First-principles data

* single S atom inserted into amorphous TiN, average over simulation cells, zero-point energy not included: RPBE on rescaled r2SCAN geometries (remark: not checked against measurements; a site's energy may be too low, if the glass itself settled; a most stable site has a host atom moved to another place, and a lower one may have been missed; an unconverged hop may be higher; one hop may have a higher saddle; for H in metallic glasses such barriers are mostly above the measured ones; a learned potential made the glass) activation energy of diffusion 4.53 eV
* single Cl atom inserted into amorphous Ta4N, average over simulation cells, zero-point energy not included: RPBE on rescaled r2SCAN geometries (remark: not checked against measurements; a most stable site has a host atom moved to another place, and a lower one may have been missed; for H in metallic glasses such barriers are mostly above the measured ones; a learned potential made the glass) activation energy of diffusion 2.72 eV
* single O atom inserted into amorphous Ta39Al14N47, one model cell, saddle point controlling the easiest unbounded migration path, neighbouring Ta (2.01, 2.04 Å) and Al (2.19 Å), no ZPE: DFT (r2SCAN) (remark: not checked against measurements; a most stable site has a host atom moved to another place, and a lower one may have been missed; an unconverged hop may be higher; for H in metallic glasses such barriers are mostly above the measured ones; a learned potential made the glass) activation energy of diffusion 2.23 eV